Task: estimate the r2SCAN result for a Ti–B defect pair (TiHf–BSi) in HfSiO4 (hafnium orthosilicate) (space group No. 141) (in the q = -1 charge state) (remark: such values missed their lab check, which had only other elements).
Answer: initial-state Hf 4f binding-energy shift from the perfect crystal (one atom 4.2 Å from the defect's centre) -0.41 eV and initial-state Hf 4f binding-energy shift from the perfect crystal (mean over 2 atoms 4.6 Å from the defect's centre) -0.37 eV